Calculated properties

Calculations on the reaction In-O + H2S → In-SH + H-O of one molecule with one In-O bond in InGaZnO$_4$ glass (at one 2.19 Å bond picked as typical, with the attacked In bonded to 6 O, and the leaving O to 4 In at angles of 108°, 112° and 139° to the bond, before the molecule comes) with r²SCAN+rVV10 (remark: a learned potential made the glass) yield a QTAIM charge of the attacked In center of 1.96 e and a net Bader charge on the departing O of -1.28 e.